Formula	Symmetry	Theory	Average DOS within approximately ±0.4 eV of the Fermi level [states/eV per atom]	Alloy formation enthalpy from the I4/mmm parent compounds TiAl₃ and WAl₃ [meV atom⁻¹]
Al₉WTi₂	No. 69	HSE06 hybrid DFT	0.226	-51.69